hexagonal ScCo₂C (space group P6₂22), uniaxial strain ε = +2.4% along [11̄00] | r2SCAN meta-GGA | density of electronic states g(E) within roughly 0.4 eV on either side of the Fermi level 0.829 states/eV per atom | ΔE vs. the undeformed cell 4.437 meV/atom | uniaxial stress (+ tensile, − compressive) 5.106 GPa
Cu3Co4Si (space group I4/mmm) | PET-OMat-S (machine-learned potential) | elastic constant C44 133.0 GPa | Poisson's ratio from the Hill-averaged bulk and shear moduli 0.341 | polycrystalline longitudinal elastic wave velocity vl 5.535 km/s | aggregate shear-wave velocity VS 2.718 km/s | Debye temperature from elastic constants 407.9 K
monoclinic Rb₂Au₂SeS₅ (space group C2) | HSE06 hybrid DFT | density 4.259 g/cc | mean nearest-neighbour distance 2.416 Å | cell length a 6.464 Å | b 13.10 Å | c 7.598 Å | angle β between the conventional lattice vectors a and c 103.0 deg
monoclinic Ni₂Cu₃Pt₃Al₂ (space group Pm) | r2SCAN meta-GGA (remark: doubtful: the result may have an error that comes from the set-up or the analysis) | mean first-shell distance at the Pt site 2.714 Å
IAtCl2 (space group P-1) | rVV10 | V/N 35 A^3/atom
rhombohedral In₂B₂Al₃As₇ (space group R3m), (0001) plane strained biaxially by -1% | DFT-LDA | ΔE vs. the undeformed cell 2.146 meV/atom | average in-plane stress (tensile positive) -1.553 GPa
PbAl2ZrO6 (space group Amm2) | DFT (PBEsol) | n at 193 nm 2.854 | 193 nm extinction coefficient 1.304 | n∞ (orientational average) 2.237
BiOF, sheet | HSE06@PBE | theoretical energy gap 5.2 eV
Cd5SSeTe3 (space group R3m), +4.5% biaxial strain in the (0001) plane | HSE06 hybrid DFT | ε⊥ (normal to the (0001) plane) -3.349 %
tetragonal GdZn₂Ge₂ (space group I4/mmm), lattice fixed to that of GdCu₂Ge₂ | r2SCAN meta-GGA | net magnetization 1.4 μB/atom
monoclinic Sc₂TaC₂ (space group C2/c), (001) plane strained biaxially by -2% | HISS+SOC | V/N 14 A^3/atom
tetragonal Ta₂Co (space group I4/mcm), (110) plane strained biaxially by +2% | r2SCAN meta-GGA (remark: doubtful: the average over energy may be far from the value at the Fermi level itself, and can even change the other way) | density of electronic states g(E) within roughly 0.2 eV on either side of the Fermi level 0.861 states/eV per atom
orthorhombic Rh₅Cu₂ (space group Immm) | BEEF-vdW | theoretical energy gap 0.0 eV
monoclinic TaMoV₂GeSi (space group Pm) | PET-OMat-S (machine-learned potential) | K0 191 GPa
SrMgGa4 (space group P-6m2) | DFT (PBEsol) (remark: without LO-TO splitting) | top zone-centre optical mode 208 1/cm
tetragonal CH₄N₂Se (space group P4/nmm), P = 2 GPa | GLLB-SC | electron effective mass m* 0.94 m_0
C8H9N3O2Se2 (space group P-1), on the lattice of C8H9N3O2S2 | r²SCAN+D3(BJ) | Hill-averaged shear modulus GH 8.41 GPa | Hill-averaged Young's modulus 22.31 GPa | Poisson's ratio from the Hill-averaged bulk and shear moduli 0.327
monoclinic PbSnO₃ (space group C2/m), (001) plane strained biaxially by +1.5% | HSE06+BSE | binding energy of the lowest Q = 0 exciton 0.434 eV | real part of the complex refractive index at 589 nm with excitonic effects 2.470
hexagonal In₂SbAs (space group P6̄m2), P = 1 GPa | r2SCAN meta-GGA | V/N 25 A^3/atom
rhombohedral Y₄Ag₂InGa (space group R3̄m) | MS0 | ΔHf -0.6 eV atom⁻¹
orthorhombic Y₂Cu₂Cd (space group Immm) | DFT (PBEsol) | ΔHf -0.3 eV atom⁻¹
rhombohedral CaY₃In₈ (space group R3m) | r2SCAN meta-GGA | density of electronic states g(E) within roughly 0.4 eV on either side of the Fermi level 0.506 states/eV per atom
monoclinic NbWS₂Se₂ (space group Pm) | r²SCAN+D3(BJ) | V/N 20 A^3/atom
rhombohedral COTe (space group R3m) | AFQMC | energy of cohesion 4.330 eV atom⁻¹